When Hf3SnO8 (P3m1, no. 156) (+1% biaxial strain parallel to (0001)) is calculated with DFT-LDA, the ε⊥ (normal to the (0001) plane) is -1.397 %. We ran rev-vdW-DF2 on Pb2Bi2Se5 (P-3m1) (-2% biaxial strain in the (0001) plane) and found that its ε⊥ (normal to the (0001) plane) is 2.218 %. We ran DFT (r2SCAN) on Pt3Ti3GeSi2 (P-62m, no. 189) (-1% biaxial strain parallel to (0001)) and found that its ε⊥ (normal to the (0001) plane) is 1.007 %. When Al2PSb (R3m, no. 160) (-0.5% biaxial strain parallel to (0001)) is calculated with DFT (PBE), the ε⊥ (normal to the (0001) plane) is 0.250 %. We ran DFT (r2SCAN) on AlInSc2O6 (R3, no. 146) (-2% biaxial strain parallel to (0001)) and found that its ε⊥ (normal to the (0001) plane) is 1.765 %. When Ti3C2Si MAX phase (+1.6% biaxial strain parallel to (0001)) is calculated with DFT (PBE), the ε⊥ (normal to the (0001) plane) is -0.906 %. We ran rev-vdW-DF2 on Ge2SbGaTe5 (P3m1) (+0.75% biaxial strain in the (0001) plane) and found that its ε⊥ (normal to the (0001) plane) is -0.864 %. When InSbNi2O6 (R3, no. 146) (+2% biaxial strain parallel to (0001)) is calculated with DFT (PBEsol), the ε⊥ (normal to the (0001) plane) is -2.247 %.